Task: estimate the PBEsol ΔSCF on r2SCAN+rVV10 geometries result for a surface In atom (bonded to 5 O, and to Cl of the adsorbate; 0.8 Å below the adsorbate-free surface's top heavy atom; one of 2 alike) beside reacted SiCl4 (split into Cl3Si (on O) and Cl (on In)) on bare bixbyite In2O3(111) (coverage 0.56 per nm²) (remark: its lab check passed, but had no case like this; its calibration, in a metal, may not carry over; other products may be lower).
Answer: core-level In 3d5/2 binding energy (from the vacuum level of the adsorbate-free surface, calibrated to one measured line) 449.28 eV

Task: estimate the PBEsol ΔSCF on r2SCAN+rVV10 geometries result for an In atom (in C2H6In; bonded to 2 C, and to 2 O of the surface) of the adsorbed product of the step O-H* + InMe3 → O-InMe2* + CH4 on hydroxylated rutile SnO2(110) with 4.7 terminal and 4.7 bridging OH per nm² (areal coverage of 0.78 per square nanometer) (remark: its lab check passed, but had no case like this; its calibration, in a metal, may not carry over; the product may have lower forms).
Answer: core-level In 3d5/2 binding energy (from the vacuum level of the adsorbate-free surface, calibrated to one measured line) 449.75 eV

Task: estimate the HSE06 ΔSCF on r2SCAN+rVV10 geometries result for a surface In atom (bonded to 4 O; 1.2 Å below the adsorbate-free surface's top heavy atom) beside the adsorbed product of the step O-H* + O-ZnEt* → (O)2Zn* + C2H6 (earlier: ZnEt2 binds at O-H and loses Et as C2H6) on OH-terminated amorphous InGaZnO4 (6.9 OH nm⁻²) (areal coverage of 0.86 per square nanometer) (remark: its lab check passed, but had no case like this; one small patch, and a learned potential made the glass; the surface is metastable, as it has a lower form; its calibration, in a metal, may not carry over; the product may have lower forms).
Answer: core-level In 3d5/2 binding energy (from the vacuum level of the adsorbate-free surface, calibrated to one measured line) 449.78 eV

Task: estimate the HSE06 ΔSCF on r2SCAN+rVV10 geometries result for a surface In atom (bonded to 3 As, and to F of the adsorbate; 0.4 Å below the adsorbate-free surface's top heavy atom) beside reacted NF3 (split into F2N (on As) and F (on Ga and In)) on bare In0.5Ga0.5As(110) (coverage 0.69 per nm²) (remark: its lab check passed, but had no case like this; the alloy is an ordered stand-in; its calibration, in a metal, may not carry over; other products may be lower).
Answer: core-level In 3d5/2 binding energy (from the vacuum level of the adsorbate-free surface, calibrated to one measured line) 449.33 eV

Task: estimate the r2SCAN ΔSCF on r2SCAN+rVV10 geometries result for an In atom (in C4H12InN2; bonded to 2 N, and to 2 O of the surface) of the adsorbed product of the step O-H* + In(NMe2)3 → O-In(NMe2)2* + HNMe2 on hydroxylated wurtzite ZnO(0001), with 5.6 bridging OH per nm² (coverage 0.92 per nm²) (remark: its lab check passed, but had no case like this; the slab has an unscreened polarization field; the slab's own field lowers the top's lines by roughly 0.2 eV against the substrate's; its calibration, in a metal, may not carry over; the product may have lower forms).
Answer: core-level In 3d5/2 binding energy (from the vacuum level of the adsorbate-free surface, calibrated to one measured line) 446.97 eV

Task: estimate the HSE06 ΔSCF on r2SCAN+rVV10 geometries result for an In atom (bonded to 3 C, and to O of the surface) of intact adsorbed InMe3 on hydroxylated (001) surface of anatase TiO2 with 4.7 terminal OH groups per nm² (areal coverage of 0.78 per square nanometer) (remark: its lab check passed, but had no case like this; the real surface's full reconstruction is left out; its calibration, in a metal, may not carry over).
Answer: core-level In 3d5/2 binding energy (from the vacuum level of the adsorbate-free surface, calibrated to one measured line) 449.11 eV

Q: What does HSE06 ΔSCF on r2SCAN+rVV10 geometries give for an In atom (in C2H6In; bonded to 2 C, and to Br of the surface) of reacted InMe3 (split into C2H6BrIn (with Br from the slab, with no bond to the surface) and CH3 (on Si)) on Br-covered Si(100)-p(2×1) with all dimers doubly occupied (one Br per dimer Si) (areal coverage of 0.85 per square nanometer) (remark: its lab check passed, but had no case like this; its calibration, in a metal, may not carry over; other products may be lower)?
A: The core-level In 3d5/2 binding energy (from the vacuum level of the adsorbate-free surface, calibrated to one measured line) is 449.91 eV.

Q: What does PBEsol ΔSCF on r2SCAN+rVV10 geometries give for an In atom (in C2H6In; bonded to 2 C, and to 3 Cu of the surface) of the adsorbed product of the step InMe3 → InMe2* + Me* on pristine Cu(111) (areal coverage of 1.14 per square nanometer) (remark: its lab check passed, but had no case like this; its calibration, in a metal, may not carry over; the product may have lower forms)?
A: The core-level In 3d5/2 binding energy (from the Fermi level, calibrated to one measured line) is 443.71 eV.